Simulation summary

| crystal | theory | result |
|---|---|---|
| Σ21 (111) twist grain boundary in rock-salt TiN | r2SCAN meta-GGA | minimum N-N distance 2.70 Å; minimum N-Ti distance 1.88 Å; minimum Ti-Ti distance 2.73 Å |
| the Σ7 (321)[-111] symmetric tilt grain boundary in rock-salt ZrN | r2SCAN meta-GGA | minimum N-N distance 2.67 Å; minimum N-Zr distance 2.14 Å; minimum Zr-Zr distance 2.77 Å |